Computed values

Pb2SnTiO6 (Pmm2), +2.25% shear strain between [100] and [010] by GW (G0W0 from PBEsol) -> calculated lowest direct band-gap energy E_dir 3.256 eV
GaAlNAs (P3m1), on the lattice of GaAlNP by DFT-LDA -> density of states N(E) averaged over approximately EF ± 0.2 eV 0.119 states/eV per atom